The (0001) surface of corundum-type Ti2O3 [R-3c] (9.3 Å film) was studied in DFT-PBE, where its electron work function equals 3.19 eV. When Ti2O3 (R-3c) is measured, the work function is 3.9 eV (single crystal, (10-12) face, UHV cleaved).